First-principles data

compound & symmetry & system & method & hole density-of-states effective mass (HSE06) [m₀] \\
\hline
CuHgInTe3 & C2221 & carriers: holes & HSE06 with spin-orbit coupling where it matters, at 300 K & 0.37 \\
ZnAs & Pbca & - & HSE06 with spin-orbit coupling where it matters, at 300 K & 0.55 \\